Computed values

[PBE+D3] tetragonal Ga4AlNAs4 (I-4m2): formation energy = -0.3 eV per atom
[r²SCAN] cubic perovskite NaNbO3: computed band gap = 2.1 eV; vs measured: band gap 3.29 eV (cubic perovskite)